First-principles data

r2SCAN run on Cs2CuBrCl6 (I4/mmm) finished: electron effective mass = 0.41 m0
PBEsol run on Pb3SeO6 (R-3), using the Ba3SeO6 cell parameters finished: electron effective mass = 0.45 m0